Calculations on tetragonal MgNi2O4 in I4_1/a, No. 88 with r2SCAN+U yield an energy of formation of -1.6 eV/atom. With r2SCAN+rVV10 with HSE06 band edges, we obtain for F replacing Se (F(Se)) in monoclinic Ag2Al2TeSe3 in C2, No. 5 (Wyckoff 4c, x = 0.25, y = 0.27, z = 0.71) a zero phonon line (electron capture at charge 0) of 1.22 eV, a relaxation energy (electron capture at charge 0) of 0.88 eV, a mean phonon energy (electron capture at charge 0) of 21 meV and a classical barrier to nonradiative capture (electron capture at charge 0) of 0.03 eV. With r2SCAN+rVV10, we obtain for the (001) surface of monoclinic Sn2GeF8 in C2/m, No. 12 (terminated by Sn over F) a surface energy of 0.1 J/m2. With CCSD(T) embedded in RPA+, we obtain for interstitial H (H(i)) diffusion in silicon carbide (4H, q = -1) (remark: this method missed its lab check) a migration barrier (within the (0 0 1) plane) of 2.52 eV. With r2SCAN+rVV10, we obtain for a random alloy of Hf0.762Cr0.238Se2 in P-3m1 an energy of formation of -1.3 eV/atom. With DFT (r2SCAN), we obtain for the (010) surface of monoclinic Zn4MnS5 in Cm, No. 8 (terminated by Zn4MnS5 over Zn4MnS5) an outer atoms move out from slab middle (S) of 0.13 Å, an outer atoms move out from slab middle (Zn) of -0.44 Å and an outer atoms move out from slab middle (Mn) of -0.37 Å. With DFT (r2SCAN), we obtain for the (103) surface of tetragonal ErCu2Si2 in I4/mmm, No. 139 (terminated by Cu over Si) a work function of 4.3 eV. With DFT (r2SCAN), we obtain for the (112) surface of tetragonal Ba2CuWO6 in I4/mmm, No. 139 (terminated by a half-occupied layer of O over O and Ba2CuWO2) a filled surface states above valence top of 0.43 eV, an empty surface states below conduction bottom of 0.46 eV and a tensile surface stress averaged over directions of 0.6 N/m. Calculations on a random alloy of CuGa0.125B0.875Se2 in I-42d with DFT (r2SCAN) yield an energy of formation of -0.2 eV/atom. Calculations on the (0001) surface of ZrNiAl-type TbPdAl (terminated by Tb3Pd over Pd2Al3) with DFT (r2SCAN) yield a work function of 3.4 eV. Calculations on Be replacing Sn (Be(Sn)) in tetragonal rutile tin dioxide with r2SCAN with HSE06 band edges yield a transition level above valence band (+2/+1) of 0.80 eV, a transition level below conduction band (+2/+1) of 2.04 eV, a transition level above valence band (-1/-2) of 1.78 eV and a transition level below conduction band (-1/-2) of 1.05 eV. With DFT (r2SCAN), we obtain for a neutral O monovacancy (V(O)) in rutile iridium oxide (O-rich conditions) a unrelaxed formation energy of 4.13 eV and a change of net moment of 0.0 μB. With hybrid DFT (HSE06), we obtain for Ti replacing Zr paired with C replacing O (Ti(Zr)–C(O)) in m-zirconia (remark: the host may rearrange around C_O–Ti_Zr(+6); C_O–Ti_Zr(+6) may not be converged) a transition level above valence band (+6/+4) of 2.30 eV and a transition level below conduction band (+6/+4) of 2.91 eV. Calculations on a Sr monovacancy (V(Sr)) in monoclinic SrB2S4 in P2_1/c, No. 14 (growth conditions giving the lowest defect formation energy) with r2SCAN with HSE06 band edges yield a formation energy with Fermi level in mid gap of -0.12 eV. With r2SCAN with HSE06 band edges, we obtain for tetragonal Nb2NiRuSn2 in I-42d, No. 122 a p type limit above valence band of 0.39 eV and a n type limit below conduction band of -0.36 eV. With r2SCAN+rVV10, we obtain for Ag3InBr8 in C2/m an exfoliation energy of 14.4 meV/Å², an exfoliation energy of 65 meV/atom, a layer states at Fermi level of 0.54 per eV per atom and a layer work function of 6.54 eV. Calculations on an O interstitial defect paired with an As substitutional (O(i)–As(Ge)) in α-germanium with hybrid DFT (HSE06) yield a binding energy (positive if they attract) (Fermi level at the valence band's top) of 0.16 eV, a binding energy (positive if they attract) (Fermi level at mid-gap) of 0.16 eV, a binding energy (positive if they attract) (Fermi level at the conduction band's bottom) of 0.16 eV and a binding energy (positive if they attract) (between neutral defects) of 0.16 eV. Calculations on a single iron impurity atom in tetragonal Zr2Co2In in P4/mbm, No. 127 with DFT (r2SCAN) (remark: it replaces Co) yield a heat of solution at saturation of 0.72 eV, a change of volume of 2.2 Å³ per solute atom and a solute moment of 2.4 μB. With DD-RSH-CAM, we obtain for an O monovacancy (V(O)) in triclinic WSb2O6 in P-1, No. 2 (Wyckoff site 2i, x = 0.31, y = 0.12, z = 0.44) (remark: further charges may be stable) a transition level above valence band (+2/0) of 2.56 eV and a transition level below conduction band (+2/0) of 0.41 eV. With r2SCAN with HSE06 band edges, we obtain for Si replacing vanadium (Si(V)) in monoclinic lanthanum vanadate in P2_1/c, No. 14 (remark: further charges may be stable) a unpaired electrons (charge 0) of 1 and a unpaired electrons (charge -1) of 0.00. Calculations on Pb on Bi's site in Bi3In5S12 in C2/m (site 4i at 0.45 0 0.29) with r2SCAN with HSE06 band edges yield a transition level above valence band (+1/-1) of 0.14 eV and a transition level below conduction band (+1/-1) of 1.94 eV. With r2SCAN+rVV10, we obtain for rhombohedral Na2SeI6 in R-3, No. 148 a layer electron affinity of 4.69 eV, a layer thickness between outermost nuclei of 3.38 Å, a layer strain when freed of -0.3 %, a layer spacing in the crystal of 6.51 Å and a shortest contact between layers of 4.02 Å. With r2SCAN with HSE06 band edges, we obtain for a Mn interstitial defect (Mn(i)) in o-hafnium oxide in Pca2_1, No. 29 (growth conditions giving the lowest defect formation energy) (remark: further charges may be stable) a formation energy with Fermi level at valence band top (charge -2) of 14.64 eV and a formation energy with Fermi level at valence band top (charge -3) of 20.15 eV. Calculations on interstitial C (C(i)) in tetragonal Al2CS in I-42d, No. 122 with r2SCAN with HSE06 band edges (remark: further charges may be stable) yield a zero phonon line (hole capture at charge +1) of 1.34 eV, a relaxation energy (hole capture at charge +1) of 0.57 eV, a mean phonon energy (hole capture at charge +1) of 118 meV, a lower bound on the Huang Rhys factor (hole capture at charge +1) of 4.8, a classical barrier to nonradiative capture (hole capture at charge +1) of 0.26 eV and an emission peak if radiative (hole capture at charge +1) of 0.77 eV. Calculations on the (0001) surface of trigonal BaMg2FeH8 in P-3m1, No. 164 (terminated by H over Ba, from the bulk band edges) with DFT (r2SCAN) yield an ionization energy of 4.1 eV. Calculations on the (110) surface of Ruddlesden–Popper bilayer strontium ruthenate in Ccce, No. 68 (terminated by O (out of SrO2) over SrO (out of SrO2) and O) with DFT (r2SCAN) yield a moment within spheres of topmost atoms (Ru) of 1.08 μB. Calculations on the (311) surface of monoclinic bismuth disulfide in C2/m, No. 12 (terminated by S over S and Bi) with r2SCAN+rVV10 yield an outer atoms move out from slab middle (S) of 0.02 Å. Calculations on AgOs2O2Br6 in Cm with r2SCAN+rVV10 yield a calculated band gap with spin-orbit coupling of 0.00 eV. With DFT (r2SCAN), we obtain for the (001) surface of orthorhombic yttrium indium oxide in Pnma, No. 62 (terminated by 2 O over O) an outer atoms move out from slab middle (O) of -0.26 Å. Calculations on the (312) surface of monoclinic Fe5Ni7 in C2/m, No. 12 (terminated by Fe5Ni7 over Fe5Ni7) with DFT (r2SCAN) yield a moment within spheres of topmost atoms (Fe) of 3.17 μB and a moment within spheres of topmost atoms (Ni) of 0.80 μB. Calculations on interstitial O in BiTaO4 in Pnna with r2SCAN with HSE06 band edges yield a transition level above valence band (+2/+1) of 0.92 eV, a transition level below conduction band (+2/+1) of 3.53 eV, a transition level above valence band (+1/0) of 1.20 eV, a transition level below conduction band (+1/0) of 3.25 eV, a transition level above valence band (0/-2) of 2.17 eV and a transition level below conduction band (0/-2) of 2.28 eV. Calculations on the (001) surface of monoclinic HfSe2S in P2_1/m, No. 11 (terminated by 2 Se over Hf) with r2SCAN+rVV10 yield an outer atoms move out from slab middle (Se) of 0.01 Å.